Computed values

At the r2SCAN with spin–orbit coupling level, holes in orthorhombic KAsO2 (potassium arsenite) (space group #57) (remark: The holes are so heavy that they may hop rather than move in bands, which the calculation assumes) shows a highest power factor over relaxation time (300 K) of 15 ×10¹⁰ W/(m K² s), a highest power factor over relaxation time (600 K) of 18 ×10¹⁰ W/(m K² s) and a highest power factor over relaxation time (900 K) of 17 ×10¹⁰ W/(m K² s).
According to HSE06 with spin–orbit coupling, holes in orthorhombic Na3 O1 S3 V1 (space group #36) has a highest power factor over relaxation time (300 K) of 4.4 ×10¹⁰ W/(m K² s), a highest power factor over relaxation time (600 K) of 6.0 ×10¹⁰ W/(m K² s) and a highest power factor over relaxation time (900 K) of 7.1 ×10¹⁰ W/(m K² s).
At the HSE06 with spin–orbit coupling level, electron carriers in hexagonal BaGa2O4 (barium gallate) (space group #182) shows a highest power factor over relaxation time (300 K) of 2.6 ×10¹⁰ W/(m K² s), a highest power factor over relaxation time (600 K) of 7.1 ×10¹⁰ W/(m K² s) and a highest power factor over relaxation time (900 K) of 13 ×10¹⁰ W/(m K² s).
At the r2SCAN with spin–orbit coupling level, holes in tetragonal Ag1 Cu1 Hg1 S4 Si1 (space group #82) (remark: The undoped crystal's own electrons and holes change the coefficient by 10 μV/K or more up to 10¹⁸ per cm³ at 600 K and up to 10¹⁹ at 900 K, and the second set's often at heavier doping and lower temperature too. Those values, of which some even have their sign reversed, hang on the gap, and on giving electrons and holes the same relaxation time. r2SCAN usually makes a gap too narrow. HSE06 gives these bands a gap of 1.45 eV) shows a highest power factor over relaxation time (300 K) of 28 ×10¹⁰ W/(m K² s), a highest power factor over relaxation time (600 K) of 53 ×10¹⁰ W/(m K² s) and a highest power factor over relaxation time (900 K) of 60 ×10¹⁰ W/(m K² s).
At the HSE06 with spin–orbit coupling level, holes in β-lead tellurite shows a highest power factor over relaxation time (300 K) of 16 ×10¹⁰ W/(m K² s), a highest power factor over relaxation time (600 K) of 26 ×10¹⁰ W/(m K² s) and a highest power factor over relaxation time (900 K) of 29 ×10¹⁰ W/(m K² s).
According to r2SCAN with spin–orbit coupling, holes in rhombohedral F6 Rh1 Sc1 (space group #148) (remark: The holes are so heavy that they may hop rather than move in bands, which the calculation assumes) has a highest power factor over relaxation time (300 K) of 6.6 ×10¹⁰ W/(m K² s), a highest power factor over relaxation time (600 K) of 6.1 ×10¹⁰ W/(m K² s) and a highest power factor over relaxation time (900 K) of 6.0 ×10¹⁰ W/(m K² s).
At the HSE06 with spin–orbit coupling level, holes in willemite-type zinc germanate shows a highest power factor over relaxation time (300 K) of 16 ×10¹⁰ W/(m K² s), a highest power factor over relaxation time (600 K) of 18 ×10¹⁰ W/(m K² s) and a highest power factor over relaxation time (900 K) of 17 ×10¹⁰ W/(m K² s).
At the r2SCAN with spin–orbit coupling level, electrons in ScIrSi (space group Pnma) (remark: The undoped crystal's own electrons and holes change the coefficient by 10 μV/K or more up to 10²¹ per cm³ at 300 K, up to 10²¹ at 600 K and up to 10²¹ at 900 K, and the second set's often at heavier doping and lower temperature too. Those values hang on the overlap, and on giving electrons and holes the same relaxation time. HSE06 gives these bands no gap) shows a highest power factor over relaxation time (300 K) of 0.60 ×10¹⁰ W/(m K² s), a highest power factor over relaxation time (600 K) of 1.8 ×10¹⁰ W/(m K² s) and a highest power factor over relaxation time (900 K) of 3.0 ×10¹⁰ W/(m K² s).
At the HSE06 with spin–orbit coupling level, electron carriers in monoclinic Al7 N8 Sc1 (space group #8) shows a highest power factor over relaxation time (300 K) of 4.5 ×10¹⁰ W/(m K² s), a highest power factor over relaxation time (600 K) of 18 ×10¹⁰ W/(m K² s) and a highest power factor over relaxation time (900 K) of 35 ×10¹⁰ W/(m K² s).
At the r2SCAN with spin–orbit coupling level, holes in monoclinic Cu2 Hg1 S3 Si1 Te1 (space group #8) (remark: The undoped crystal's own electrons and holes change the coefficient by 10 μV/K or more up to 10¹⁸ per cm³ at 600 K and up to 10¹⁹ at 900 K, and the second set's often at heavier doping and lower temperature too. Those values, of which some even have their sign reversed, hang on the gap, and on giving electrons and holes the same relaxation time. r2SCAN usually makes a gap too narrow. HSE06 gives these bands a gap of 1.21 eV) shows a highest power factor over relaxation time (300 K) of 18 ×10¹⁰ W/(m K² s), a highest power factor over relaxation time (600 K) of 43 ×10¹⁰ W/(m K² s) and a highest power factor over relaxation time (900 K) of 61 ×10¹⁰ W/(m K² s).
According to r2SCAN with spin–orbit coupling, electron carriers in tetragonal Ba1 F4 Pd1 (space group #140) has a highest power factor over relaxation time (300 K) of 11 ×10¹⁰ W/(m K² s), a highest power factor over relaxation time (600 K) of 19 ×10¹⁰ W/(m K² s) and a highest power factor over relaxation time (900 K) of 19 ×10¹⁰ W/(m K² s).
At the r2SCAN with spin–orbit coupling level, holes in triclinic C18H26K2N2O4S4 (space group #2) (remark: The holes are so heavy that they may hop rather than move in bands, which the calculation assumes) shows a highest power factor over relaxation time (300 K) of 1.8 ×10¹⁰ W/(m K² s), a highest power factor over relaxation time (600 K) of 1.7 ×10¹⁰ W/(m K² s) and a highest power factor over relaxation time (900 K) of 1.5 ×10¹⁰ W/(m K² s).
According to r2SCAN with spin–orbit coupling, electron carriers in tetragonal Ga1 Pt2 Sb1 Ti2 (space group #122) (remark: The undoped crystal's own electrons and holes change the coefficient by 10 μV/K or more up to 10¹⁹ per cm³ at 900 K, and the second set's often at heavier doping and lower temperature too. Those values hang on the gap, and on giving electrons and holes the same relaxation time. HSE06 gives these bands a gap of 1.34 eV) has a highest power factor over relaxation time (300 K) of 9.8 ×10¹⁰ W/(m K² s), a highest power factor over relaxation time (600 K) of 23 ×10¹⁰ W/(m K² s) and a highest power factor over relaxation time (900 K) of 33 ×10¹⁰ W/(m K² s).
At the HSE06 with spin–orbit coupling level, electrons in TeO3 (space group C2/m) shows a highest power factor over relaxation time (300 K) of 2.9 ×10¹⁰ W/(m K² s), a highest power factor over relaxation time (600 K) of 7.9 ×10¹⁰ W/(m K² s) and a highest power factor over relaxation time (900 K) of 14 ×10¹⁰ W/(m K² s).
According to r2SCAN with spin–orbit coupling, electron carriers in tetragonal AcOBr (actinium oxybromide) (space group #129) has a highest power factor over relaxation time (300 K) of 3.2 ×10¹⁰ W/(m K² s), a highest power factor over relaxation time (600 K) of 8.8 ×10¹⁰ W/(m K² s) and a highest power factor over relaxation time (900 K) of 16 ×10¹⁰ W/(m K² s).
According to HSE06 with spin–orbit coupling, electron carriers in orthorhombic Ag2 Ge1 Hg1 O4 (space group #42) has a highest power factor over relaxation time (300 K) of 2.1 ×10¹⁰ W/(m K² s), a highest power factor over relaxation time (600 K) of 6.0 ×10¹⁰ W/(m K² s) and a highest power factor over relaxation time (900 K) of 11 ×10¹⁰ W/(m K² s).